First-principles data

Crystal & Space group & System & Functional & Result \\
\hline
GaAlSb2 & P3m1 & - & GW (G₀W₀@PBE) & theoretical E$_{gap}$ 0.8 eV \\
NbS$_{2}$Se$_{2}$Sn & Cm, #8 & [010], [100] shear strain component = +1.8% & r2SCAN+D3(BJ) & mean nearest-neighbour distance 2.523 Å; shortest bond length from Se to its first coordination sphere 2.602 Å; longest Se bond length in the first coordination shell 2.781 Å \\
CrMoS$_{6}$ & Pm, #6 & - & PBE+D3(BJ) & D$_{calc}$ 2.874 g/cc; mean nearest-neighbour distance 2.087 Å; unit-cell edge length a 5.610 Å; b-axis lattice constant 6.821 Å; lattice parameter c 5.851 Å; conventional unit-cell parameter β 118.6 ° \\
AsGaInP & Pmm2, #25 & uniaxial strain ∥ [010]: +2.4% & LDA & lowest zone-center optical phonon frequency (negative if imaginary) 68.10 cm-1 \\
Ge$_{3}$Si$_{2}$Sn & Cm, #8 & Cm-ordered & PET-OMat-S (machine-learned potential) & bulk elastic modulus 60 GPa \\
warwickite-type BFeMgO$_{4}$ & - & - & r²SCAN & net magnetization 0.0 Bohr magnetons per atom \\
IrPtSi$_{2}$ & Pmn2$_{1}$, #31 & +2% (001) biaxial strain, out-of-plane dimension fixed & PBE & density of states within about 0.2 eV of the Fermi energy 0.151 states/eV per atom; energy relative to the unstrained structure 16.32 meV/atom; average in-plane stress (σ$_{xx}$ + σ$_{yy}$)/2 (tensile > 0) 8.239 GPa \\
AuGaCl4 & C2/m & - & PBEsol+D3 & reciprocal of the direction-averaged inverse hole effective mass 1.735 m_e \\